crystal; method; remark; thermochemical threshold energy at 0 K [eV]
F⁻ formation from gaseous SiFClBrI by electron-induced ion-pair dissociation, leaving SiClBrI⁺; r2SCAN-D4//ωB97X-D3(BJ); not checked against measurements; 10.55
gas-phase dissociative electron attachment e⁻ + MoOCl(NEt2) → MoCl(NEt2)⁻ + O; PBE0-D3(BJ)//ωB97X-D3(BJ); "not checked against measurements; a ground state's spin is unsure"; 5.25
the gas-phase dissociative ionization e⁻ + TiCp(NH2)3 → Ti(NH2)3 + Cp⁺ + 2 e⁻; PBE0-D3(BJ)//ωB97X-D3(BJ); not checked against measurements; 11.45
gas-phase DEA reaction PtF4 + e⁻ → PtF3 + F⁻; PBE0-D3(BJ)//ωB97X-D3(BJ); not checked against measurements; -0.16
gas-phase dissociative ionization e⁻ + MoO2MeCl → MoO2Me + Cl⁺ + 2 e⁻; PBE0-D3(BJ)//ωB97X-D3(BJ); not checked against measurements; 17.48
gas-phase ion-pair formation e⁻ + Al(OMe)2 → Al(OMe)⁺ + OCH3⁻ + e⁻; CCSD(T)//ωB97X-D3(BJ); not checked against measurements; 9.94
gas-phase dissociative ionization e⁻ + SnMe3(vinyl) → SnMe2(vinyl) + CH3⁺ + 2 e⁻; r2SCAN-D4//ωB97X-D3(BJ); not checked against measurements; 12.80
the gas-phase ion-pair formation e⁻ + Mo(iPr)F5 → MoF5⁻ + iPr⁺ + e⁻; r2SCAN-D4//ωB97X-D3(BJ); not checked against measurements; 5.75
the gas-phase dissociative electron attachment e⁻ + ZnMe(NEtMe) → Zn(NEtMe) + CH3⁻; r2SCAN-D4//ωB97X-D3(BJ); not checked against measurements; 3.18
dissociative electron capture by gaseous SiCl2(OSiH3) to give SiCl(OSiH3)⁻ and atomic chlorine; r2SCAN-D4//ωB97X-D3(BJ); not checked against measurements; 2.22
the gas-phase dissociative electron attachment e⁻ + SiH2(NEt2)2 → SiH2(NEt2)⁻ + NEt2; r2SCAN-D4//ωB97X-D3(BJ); not checked against measurements; 2.59
reaction CH2I(g) + e⁻ → CH2⁺(g) + I(g) + 2e⁻; ωB97M-V//ωB97X-D3(BJ); not checked against measurements; 13.01